Simulation summary

When FeNiB₂ (Pmc2₁) is calculated with GGA-PBEsol (remark: doubtful: the cell and its end members may not have kept one structure), the FeB–NiB mixing energy (Pnma endmembers as reference) is -38.09 meV/atom.